Simulation summary

Formula, Symmetry, System, Theory, Result
BNiPd₅, #8, "double counting: fixed, bands: pbesol, kelvin: 600", PBEsol+DMFT at 600 K with a fixed double counting, "magnetic ions' share of the states at the poorer edge of the gap by DMFT, taken as 0 if there is no gap or a wide band sets it 0.00 %"
Al₂₂CuFe₁₁, #123, "double counting: fixed, bands: r2scan, kelvin: 600", r2SCAN+DMFT at 600 K with a fixed double counting, "magnetic ions' share of the states at the poorer edge of the gap by DMFT, taken as 0 if there is no gap or a wide band sets it 0.00 %"
FeSiY, #62, "double counting: fixed, bands: pbesol, kelvin: 600", PBEsol+DMFT at 600 K with a fixed double counting, "magnetic ions' share of the states at the poorer edge of the gap by DMFT, taken as 0 if there is no gap or a wide band sets it 0.00 %"
Heusler InMnPd₂, -, "double counting: fixed, kelvin: 600", PBEsol+DMFT at 600 K with a fixed double counting, "magnetic ions' share of the states at the poorer edge of the gap by DMFT, taken as 0 if there is no gap or a wide band sets it 0.00 %"
C₃Ga₂Mn₄Nb, #166, "double counting: fixed, bands: r2scan, kelvin: 600", r2SCAN+DMFT at 600 K with a fixed double counting, "magnetic ions' share of the states at the poorer edge of the gap by DMFT, taken as 0 if there is no gap or a wide band sets it 0.00 %"
AgNiO₃, #65, "double counting: following, bands: r2scan, kelvin: 600", r2SCAN+DMFT at 600 K, "magnetic ions' share of the states at the poorer edge of the gap by DMFT, taken as 0 if there is no gap or a wide band sets it 0.00 %"
Co6Ag3C, Fmmm, "double counting: fixed, bands: r2scan, kelvin: 600", r2SCAN+DMFT at 600 K with a fixed double counting, "magnetic ions' share of the states at the poorer edge of the gap by DMFT, taken as 0 if there is no gap or a wide band sets it 0.00 %; mean lasting moment of the Co atoms by DMFT 0.87 μB"
Li₇Nb₁₂O₂₄, #2, -, PBEsol+DMFT at 600 K, "magnetic ions' share of the states at the poorer edge of the gap by DMFT, taken as 0 if there is no gap or a wide band sets it 0.00 %"
Ti3NbO8, P2/m, -, r2SCAN+DMFT at 600 K, "magnetic ions' share of the states at the poorer edge of the gap by DMFT, taken as 0 if there is no gap or a wide band sets it 0.00 %"
As₈FeNi₃, #10, "double counting: fixed, bands: r2scan, kelvin: 600", r2SCAN+DMFT at 600 K with a fixed double counting, "magnetic ions' share of the states at the poorer edge of the gap by DMFT, taken as 0 if there is no gap or a wide band sets it 0.00 %"
CoNb4SiTe4, Ibam, "double counting: fixed, bands: pbesol, kelvin: 600", PBEsol+DMFT at 600 K with a fixed double counting, "magnetic ions' share of the states at the poorer edge of the gap by DMFT, taken as 0 if there is no gap or a wide band sets it 0.00 %"
YFe, Cmcm, "double counting: fixed, bands: r2scan, kelvin: 600", r2SCAN+DMFT at 600 K with a fixed double counting, "magnetic ions' share of the states at the poorer edge of the gap by DMFT, taken as 0 if there is no gap or a wide band sets it 0.00 %"
AlCo₄Fe, #12, -, PBEsol+DMFT at 600 K with a fixed double counting, "magnetic ions' share of the states at the poorer edge of the gap by DMFT, taken as 0 if there is no gap or a wide band sets it 0.00 %; mean lasting moment of the Fe atoms by DMFT 2.37 μB"
Cu₂O₄Si, #70, -, PBEsol+DMFT at 600 K, "magnetic ions' share of the states at the poorer edge of the gap by DMFT, taken as 0 if there is no gap or a wide band sets it 66 %"
Mn₆OsTc, #187, "double counting: fixed, kelvin: 600", PBEsol+DMFT at 600 K with a fixed double counting, "magnetic ions' share of the states at the poorer edge of the gap by DMFT, taken as 0 if there is no gap or a wide band sets it 0.00 %"
N₂ScV, #194, -, PBEsol+DMFT at 600 K, "magnetic ions' share of the states at the poorer edge of the gap by DMFT, taken as 0 if there is no gap or a wide band sets it 0.00 %"
Cr2AuC, P63/mmc, "double counting: fixed, bands: pbesol, kelvin: 600", PBEsol+DMFT at 600 K with a fixed double counting, "magnetic ions' share of the states at the poorer edge of the gap by DMFT, taken as 0 if there is no gap or a wide band sets it 0.00 %"
ordered Zr₀.₅Ti₁.₅C, #164, -, r2SCAN+DMFT at 600 K with a fixed double counting, "magnetic ions' share of the states at the poorer edge of the gap by DMFT, taken as 0 if there is no gap or a wide band sets it 0.00 %"
Co₃MoN₄, #215, "double counting: fixed, bands: r2scan, kelvin: 600", r2SCAN+DMFT at 600 K with a fixed double counting, "magnetic ions' share of the states at the poorer edge of the gap by DMFT, taken as 0 if there is no gap or a wide band sets it 0.00 %"
Tl3Cu8Co2S8, I4/mmm, "double counting: fixed, bands: r2scan, kelvin: 600", r2SCAN+DMFT at 600 K with a fixed double counting, "magnetic ions' share of the states at the poorer edge of the gap by DMFT, taken as 0 if there is no gap or a wide band sets it 0.00 %"
CrNiO₄, #63, "double counting: following, bands: r2scan, kelvin: 600", r2SCAN+DMFT at 600 K, "magnetic ions' share of the states at the poorer edge of the gap by DMFT, taken as 0 if there is no gap or a wide band sets it 2 %"
Pd₈Te, #139, -, PBEsol+DMFT at 600 K with a fixed double counting, "magnetic ions' share of the states at the poorer edge of the gap by DMFT, taken as 0 if there is no gap or a wide band sets it 0.00 %"
lammerite (As₂Cu₃O₈), -, -, r2SCAN+DMFT at 600 K, "magnetic ions' share of the states at the poorer edge of the gap by DMFT, taken as 0 if there is no gap or a wide band sets it 47 %"
Co4Ni4Pd, I4/mmm, "double counting: fixed, bands: r2scan, kelvin: 600", r2SCAN+DMFT at 600 K with a fixed double counting, "magnetic ions' share of the states at the poorer edge of the gap by DMFT, taken as 0 if there is no gap or a wide band sets it 0.00 %"